DFT results

Ca₂GdO₃ in P3̄m1, trigonal, Co at an interstitial site by r²SCAN (remark: with one O atom pushed out of its site, with the framework broken) => single-atom cobalt binding energy in the host -4.31 eV